Simulation summary

formula	space group	case	experiment	theory	remark	result
NbRu3	P63/mmc	-	-	rMS-RPBEl	doubtful: it includes the strain energy of another functional's geometry	formation energy per atom -0.1 eV/atom
Ni4 O8 Si1 Sn1	F-43m	-	-	DFT-PBEsol	-	total magnetic moment per atom 0.6 μB/atom
WRuCuNi	Pmmm	-	-	DFT-HSE06	-	K_0 262 GPa
TlF	Pmmn	(010) surface, 17.8 Å film	-	WC	doubtful: it includes the strain energy of another functional's geometry	specific surface energy 0.2 J/m2
CaHI (calcium hydride iodide)	P4/nmm	-	-	HSE06+D3	-	theoretical E_g^dir 4.693 eV
Mg-Hf-Zn-Cd compound Mg2Hf2ZnCd3	Fmmm	-	-	PET-OMat-S (machine-learned potential)	-	K_0 75 GPa
fcc palladium(111)	-	thickness t = 4.5 Å	Pd (fcc, Fm-3m): mean surface energy = 2.1 J/m²	DFT (LDA)	doubtful: it includes the strain energy of another functional's geometry	specific surface energy 1.9 J/m2
Mg1 S5 Se3 Zn7	Cm	As_S (site 3 of 5), site fraction 1/10	-	r2SCAN+D3(BJ)-ATM	doubtful	net spin magnetisation per cell 0.333 μ_B; largest atomic spin magnetic moment 0.103 μ_B
Nb-Ir compound NbIr5	P2/m	-	-	BLYP	-	theoretical energy gap 0.0 eV
Co2 Cu6 Ni2 Pd1 Pt5	P1	-	-	DFT-r2SCAN	-	average distance between Pd and its 12 nearest neighbours 2.697 Å
LiCl (lithium chloride)	P6_3/mmc	(10-10) surface, thickness t = 12.3 Å	-	SCAN	doubtful: it includes the strain energy of another functional's geometry	specific surface energy 0.3 J/m2
MgInSnBi	P4mm	(110) surface, 9.7 Å film	-	DFT-HSE06	doubtful: the cells may differ in a second way, such as a distortion that only some of them made, so their differences needn't come from the stated change	vacuum work function 4.1 eV
palladium platinum cobalt germanide (PdPtCo2Ge2)	P4mm	neutral Ge_Co, 24 atoms per supercell	-	r2SCAN+rVV10	-	density of states within about 0.4 eV of the Fermi energy 0.463 states/eV per atom; spin polarisation near the Fermi level -14.10 %; net spin magnetisation per cell 1.658 μ_B; largest atomic spin magnetic moment 1.431 μ_B
Mg-Zr compound Mg3Zr2	R-3m	Ti_Zr, site fraction 1/14	-	DFT-PBEsol	-	density of states within about 0.4 eV of the Fermi energy 0.804 states/eV per atom
Hf1 S1 Se3 Sn1	Pm	2D sheet, 3L	-	HSE06+D3(BJ)	-	EA 6.1 eV
FeSeO4	Pmn21	N substituting for O (site 1 of 3), 3.12% N	-	DFT-PBEsol	not the ground state	net spin magnetisation per cell 33 μ_B; largest atomic spin magnetic moment 3.536 μ_B